Calculated properties

HfRhCuSn (space group F-43m) by SevenNet-0 (machine-learned potential) => c11 148.6 GPa, c12 165.7 GPa, c44 26.52 GPa
MgMoTeO6 (magnesium telluromolybdate) (space group P312, no. 149) by SevenNet-l3i5 (machine-learned potential) => c11 152.8 GPa, c12 149.6 GPa, c13 52.16 GPa, c33 110.4 GPa, c44 28.92 GPa